Simulation summary

(0001) surface of β-Si3N4 terminated by NH2 (6.0 nm⁻²) and NH (6.0 nm⁻²), etch step (*N)2Si(OH)2 + HF(g) → (*N)SiF(OH)2 + *NH (HF breaking the Si-N back bond; once the site has reacted with 1 H2O; the site also has a dative bond to *NH2), supercell cross-section 1.50 nm² / rev-vdW-DF2//r2SCAN+rVV10 (remark: r2SCAN+rVV10 missed its lab check on barriers; a higher saddle may lie on the way; a lower path may exist; includes the relief of any strain from the step before; other bonds change too) / reverse barrier 2.20 eV
amorphous SiO2 with a surface OH concentration of 4.1 × 10¹⁴ cm⁻², etch step (*O)SiF3 + HCl(g) + NH3(g) → *OH + NH3(g) + SiClF3(g) (HCl breaking the last Si-O back bond, with NH3 as the proton's relay; once the site has reacted with 2 HF), surface Si with pre-reaction bonds to F of 1.56, 1.57 and 1.57 Å and to O of 1.60 Å, of which the 1.60 Å one breaks, lateral cell area 1.45 nm² / HSE06-D3(BJ)//r2SCAN+rVV10 with a CCSD(T) cluster correction (remark: r2SCAN+rVV10 missed its lab check on barriers; a barrierless path may exist; a higher saddle may lie on the way; one patch of a glass that a learned potential made; one site of one small amorphous model; the product is barely a minimum; the saddle covers only a later part of the step; the saddle covers only part of the step; the surface is metastable, as it has a lower form) / reverse barrier (from the adsorbed products) 0.01 eV
hydrogen-passivated Si(100)-2×1 surface with one hydrogen atom on each dimer atom, etch step H2O2(g) → H2O (near the surface, with no covalent bond to it) + O (on the site's neighbour Si and a further Si), with the surface's Si-Si parted (the first reaction of H2O2 near the Si-Si back bond of (*Si)2(*SiH)SiH; biaxially strained by -2%), supercell cross-section 1.14 nm² / rev-vdW-DF2//r2SCAN+rVV10 (remark: r2SCAN+rVV10 missed its lab check on barriers; a structure isn't fully relaxed; another bond may react more easily) / reverse barrier 2.80 eV
hydrogen-passivated Ge(100)-2×1 surface with one hydrogen atom on each dimer atom, etch step (*Ge)GeH3 + *Ge-H → *Ge + *Ge + GeH4(g) (GeH4 leaving, with a neighbour's H; once the site has reacted with 2 H2), supercell cross-section 1.28 nm² / HSE06-D3(BJ)//r2SCAN+rVV10 with a ωB97M-V cluster correction (remark: r2SCAN+rVV10 missed its lab check on barriers; may include the relief of strain in an etched pit) / reverse barrier (from the adsorbed products) 0.17 eV
H-terminated Si(001)-(2×1), reaction Si2H6(g) + H* → SiH3* + SiH4(g) (exchange with a surface group; the molecule's Si atom gives one of its own H atoms to the leaving group, and takes the surface's) at a surface Ge atom next to Si, periodic surface cell, 2.36 nm² / RPBE//r2SCAN+rVV10 (remark: not checked against measurements; a higher saddle may lie on the way) / reverse barrier (largest rise from a minimum to a saddle) 1.90 eV